First-principles data

Formula  Symmetry  Theory  Remark  ΔE_mix vs. Pm Hg3BiI3 and Pm Zn3BiI3 [meV/atom]
Zn2HgBiI3  Pm  DFT (LDA)  doubtful: it includes the strain energy of another functional's geometry  0.678